{"compound": "HfTi7", "space_group": "P-6m2", "system": "double counting: fixed, bands: pbesol, kelvin: 600", "method": "PBEsol+DMFT at 600 K with a fixed double counting, paramagnetic", "paramagnet's gap by DMFT [eV]": 0.0, "mass enhancement by DMFT": 1.19, "electronic heat capacity coefficient γ by DMFT, per formula unit [mJ/(mol K²)]": 21.2, "paramagnet's largest lasting local moment along one axis by DMFT [μB]": 0.16, "largest instantaneous local moment along one axis by DMFT [μB]": 1.68}
{"compound": "MgFeCo2", "space_group": "R3m", "method": "r2SCAN", "formation energy [eV per atom]": 0.1}
{"compound": "CoNb8Si2Te8", "space_group": "Pccm", "method": "r2SCAN+rVV10", "magnetic moment [μB per atom]": 0.0}
{"compound": "BaYCuO3", "space_group": "C2/c", "method": "r2SCAN", "theoretical band gap [eV]": 2.7}
{"compound": "MnAl2", "space_group": "C2/c", "system": "double counting: fixed, bands: pbesol, kelvin: 600", "method": "PBEsol+DMFT at 600 K with a fixed double counting, paramagnetic", "paramagnet's gap by DMFT [eV]": 0.0, "mass enhancement by DMFT": 4.64, "electronic heat capacity coefficient γ by DMFT, per formula unit [mJ/(mol K²)]": 36.4, "paramagnet's largest lasting local moment along one axis by DMFT [μB]": 1.91, "largest instantaneous local moment along one axis by DMFT [μB]": 2.60}
{"compound": "CoGaB", "space_group": "I4/mmm", "method": "r2SCAN", "volume [Å³ per atom]": 10}
{"compound": "La2NiN2", "space_group": "I4/mmm", "method": "r2SCAN", "bulk modulus [GPa]": 118}
{"compound": "TiTaFe6", "space_group": "P-6m2", "method": "r2SCAN", "largest atomic moment [μB]": 2.48, "magnetisation [T]": 1.35, "size of the spin polarisation at Fermi level [%]": 70}
{"compound": "Mo3Ge2", "space_group": "C2/m", "method": "r2SCAN", "density [g/cm³]": 9.52, "energy above competing phases [meV/atom]": 93, "cohesive energy [eV/atom]": 4.99, "states at Fermi level [per eV per atom]": 0.54}
{"compound": "GaAl3O6", "space_group": "P-1", "method": "r2SCAN", "density [g/cm³]": 4.66, "energy above competing phases [meV/atom]": 13, "cohesive energy [eV/atom]": 6.06}
{"compound": "LuAg3Br6", "space_group": "P321", "method": "r2SCAN+rVV10", "volume [Å³ per atom]": 27}
{"compound": "MnCoAl2", "space_group": "R-3m", "method": "r2SCAN", "density [g/cm³]": 5.27, "energy above competing phases [meV/atom]": 268, "cohesive energy [eV/atom]": 3.95, "states at Fermi level [per eV per atom]": 0.47}
{"compound": "CrGe4", "space_group": "P4/mmm", "method": "r2SCAN", "formation energy [eV per atom]": 0.2}
{"compound": "Mg2ZrCr", "space_group": "P4/nmm", "method": "r2SCAN", "volume [Å³ per atom]": 20}
{"compound": "perovskite CaTcO3", "method": "HSE06", "formation energy [eV per atom]": -2.3}
{"compound": "BaCo4N2", "space_group": "P-1", "method": "r2SCAN", "formation energy [eV per atom]": -0.2}